Simulation summary

| Formula | Space group | Method | Bulk modulus [GPa] |
|---|---|---|---|
| NiRuHfSi2 | I-4m2, No. 119 | MACE-MPA-0 (machine-learned potential) | 193 |